Simulation summary

monoclinic LaSc3N2O3 (space group #8) / hybrid DFT (HSE06) / ΔE_mix vs. C2/m La4N2O3 and C2/m Sc4N2O3 82.70 meV atom⁻¹